According to r2SCAN+rVV10, the reaction SiH2(g) + H* → SiH3* (insertion in a surface bond) at a surface C atom at a step's edge on H-covered 4H-SiC(0001) with bilayer steps (2.62 nm² cell) has a TS distance between the Si and C atoms that become bonded of 2.35 angstrom, a TS distance between the Si and H atoms that become bonded of 1.52 angstrom, a R(C-H) in the transition-state geometry, bond broken of 1.57 angstrom and a lower bound on ν_imag at the transition state of 1113 cm⁻¹.